Calculated properties

AlGa2As3 (Cmc21)
functional: PBEsol
formation enthalpy: -0.3 eV atom⁻¹

NbCrAlC (P-6m2), (11-20)-oriented surface, 6.0 Å slab
functional: PBEsol
work function Φ: 3.8 eV

GeSiO4 (P2_1)
functional: PBEsol
lattice constant a: 4.994 Å
b-axis lattice constant: 5.033 Å
lattice constant c: 7.034 Å
density: 3.094 g cm⁻³
mean nearest-neighbor separation: 1.665 Å
conventional unit-cell parameter β: 90.23 degrees

Hf2TiC3 (Immm), (001)-oriented surface, 19.1 Å slab
functional: PBEsol
specific surface energy: 3.8 J/m²

Sc3In2N5 (R-3m), Vac(Sc)[0] defect (site 2 of 2), 30 atoms/cell
functional: PBEsol
average outward relaxation of the first-neighbor shell around the defect: 0.156 Å
displacement d_max of the most displaced host atom: 0.171 Å

sodium peroxide (NaO) (P-62m), Vac(Na)[0] defect (site 2 of 2), 36 atoms/cell
functional: PBE
M_tot per cell: 0.945 μB
max. atomic spin moment ms: 0.105 μB

WSiC2 (R3m), C(W)[0] defect, 28 atoms/cell
functional: LDA
DOS near EF (about ±0.4 eV): 0.381 states/eV per atom

Hf2Ta3C5 (Immm), Vac(Hf)[0] defect, 30 atoms/cell
functional: PBEsol
DOS near EF (about ±0.4 eV): 0.254 states/eV per atom